Simulation summary

near-interface oxygen vacancy in a-HfO2/a-Al2O3, 0.9 angstroms inside the Al2O3 (amorphous) from interface 1
functional: HISS
remark: one site in one model; a lower structure may be missing; the same calculation in HSE06 missed its lab check
transition level above valence band of amorphous HfO2 (+2/0): 4.32 eV

ferroelectric Pca2_1 Hf0.5Zr0.5O2(001) film sandwiched between Pd(110) electrodes under short-circuit conditions, 8-cation-layer film, cation-ordered, fcc Pd electrodes strained to the film's lattice, monodomain, sharp interfaces, polarization referenced to the cubic fluorite phase
functional: RPBE on r2SCAN+rVV10 geometries
remark: the same calculation in r2SCAN+rVV10 missed its lab check; an electrode reconstructed; includes any change in the interface's bonding
change in the electron barrier on polarization switching (pointing away from the electrode minus toward it): -0.48 eV

the reaction Si3H8* → SiH3SiH2SiH2* + H* on Si-terminated Mo3Si(110) precovered with 7.4 Br per nm², 1.35 nm² cell
functional: optB88-vdW//rev-vdW-DF2
remark: the same calculation in rev-vdW-DF2 missed its lab check on clean surfaces' barriers; the layer rearranges into a higher form than its reference, and a lower one may exist; only an estimate, as no saddle converged
reverse activation barrier from the separately adsorbed products: 0.93 eV
energy of the transition state relative to the gas-phase reactant: 0.82 eV

a 2-atom Mg cluster on Si(111), with one CH3 on each top Si atom, unreacted with the surface
functional: PBEsol
remark: the same calculation in r2SCAN+rVV10 missed its lab check
energy of the heaped or upright form less the flat-lying form: 0.06 eV

O_i defect in amorphous In-Zn oxide, cation ratio In:Zn = 1:5
functional: r2SCAN
remark: a learned potential made the glass; not checked against measurements, and a related check on crystals missed
standard deviation over sites of the transition level above valence band (0/-2): 0.18 eV

(0001) surface of GaN with an F : top-Ga ratio of 3 : 4, ligand transfer F* + SiHCl(CH3)2 → Cl* + SiHF(CH3)2, which hands Cl to a top Ga atom (originally bonded to 3 N and 3 F), simulation cell with a 1.40 nm² cross-section parallel to the surface
functional: transition-state theory on ωB97M-V//r2SCAN+rVV10
remark: r2SCAN+rVV10 missed its lab check on barriers; a barrierless path may exist; a higher saddle may lie on the way; the polar slab has an unscreened field; the products lie above the transition state
log10 of the rate constant of crossing the barrier in s⁻¹ (from the adsorbed state, 150 °C): 7.4
log10 of the rate constant of crossing the barrier in s⁻¹ (from the adsorbed state, 250 °C): 8.3
log10 of the rate constant of crossing the barrier in s⁻¹ (from the adsorbed state, 350 °C): 8.9

amorphous In-Ga oxide (In:Ga = 1:1), O atom (bonded to 1 In and 2 Ga; 3.96 Å from the defect) at an O vacancy (charge +2; the missing O was bonded to 3 In and 1 Ga; nearest metals In at 2.1 Å, Ga at 2.2 Å, In at 2.3 Å, In at 2.6 Å and Ga at 3.4 Å)
functional: HSE06 on r2SCAN geometries
remark: such values missed their lab check; a learned potential made the glass
quadrupole coupling C_Q of ¹⁷O: -2.72 MHz

clean α-Al2O3(1-102), surface Al atom (bonded to 5 O, and to Cl of the adsorbate; 0.1 Å below the adsorbate-free surface's top heavy atom) beside reacted HCl (split into Cl (on Al) and H (on O)), adsorbed at a surface density of 0.82 × 10¹⁴ per cm²
functional: r2SCAN ΔSCF on r2SCAN+rVV10 geometries
remark: its lab check passed, but had no case like this; its calibration, in a metal, may not carry over; other products may be lower
core-level Al 2p3/2 binding energy (from the vacuum level of the adsorbate-free surface, calibrated to one measured line): 79.25 eV

gaseous CoCp(thf), name: (cyclopentadienyl)(tetrahydrofuran)cobalt
functional: binary-encounter-Bethe (BEB) theory on G0W0 levels//ωB97X-D3(BJ)
remark: not checked against measurements
peak total electron-impact ionization cross section: 31.1 Å²
electron energy at the peak of the ionization cross section: 78 eV

HfO2(-111) (monoclinic, hydroxylated, terminal OH 2.3/nm², bridging OH 2.3/nm²), band of the Hf-O stretch of O bonded to Hf and Si (the higher in wavenumber of 2 such; one mode per cell) at the reacting site after the step O-H* + SiH3(NSi2H6) → O-SiH3* + disilazane, cell covering 1.3 square nanometres
functional: r2SCAN+rVV10
remark: such values missed their lab check in r2SCAN+rVV10; the product may have lower forms
harmonic wavenumber: 616 cm-1

β-Si3N4(0001) with 6.0 NH2 and 6.0 NH per nm², band of the wag of BH2 bonded to B and N (mixed with the twist of BH2 bonded to B and N; the higher in wavenumber of 2 such; one mode per cell) at the reacting site after the step N-H* + B2H6 → N-B2H5* + H2, 1.5 nm² cell
functional: r2SCAN+rVV10
remark: the product may have lower forms
share of the named motion in the band: 53 %

NH/TiN(111) (1 ML, bulk-continuation N sites), intact adsorbed BCl3, adsorbed at a surface density of 1.08 × 10¹⁴ per cm²
functional: r2SCAN on r2SCAN+rVV10 geometries
remark: an idealized termination
work function with the adsorbate: 4.77 eV

substitutional La on the Mo site in freestanding 2H-MoTe2 monolayer
functional: dielectric-dependent range-separated hybrid r2SCAN
remark: a charge is only barely stable
highest stable charge: 1 e
lowest stable charge: -2 e

Ti at the coincidence interface of Ir(111) with Al-terminated α-Al2O3(0001), substituting on the most compressed Ir site, one solute atom per 0.77 nm², matched at 3:1 surface cells, rotated by 30°, Al2O3 strained by -1.1% and -1.1%
functional: r2SCAN
remark: not checked against measurements; an idealized interface, with no sites tried inside the Al2O3; the cell's two interfaces act on each other across the thin layer
segregation energy from a substitutional site in bulk Ir (negative if bound): -0.57 eV

interstitial H near the interface of SiO2 on the polar faces of Al0.25Ga0.75N, 2.6 Å into the Al0.25Ga0.75N from interface 2, the N face, (000-1), of Al0.25Ga0.75N against SiO2, bonded to 1 N at charge +1, bonded to 3 Al at charge -1
functional: HSE06
remark: one site in one model; a metastable level; the H stays a proton, with its electrons on the stack's own atoms; its depth differs with its charge; this method missed its lab check
transition level above valence band of Al0.25Ga0.75N (0/-1): 2.42 eV
transition level below conduction band of Al0.25Ga0.75N (0/-1): 1.30 eV
transition level above valence band of amorphous SiO2 (0/-1): 3.33 eV
transition level below conduction band of amorphous SiO2 (0/-1): 4.15 eV

excess oxygen atom in a-Ni50Ta50, one supercell, lowest-energy site, Ta at 2.06, 2.10, 2.18, 2.20 and 2.31 Å, without ZPE
functional: r2SCAN
remark: not checked against measurements; the glass itself settled at a site, which makes this unsure; a most stable site has a host atom moved to another place, and a lower one may have been missed; a learned potential made the glass
solution energy at the most stable site (per atom, from triplet O2 gas): -4.18 eV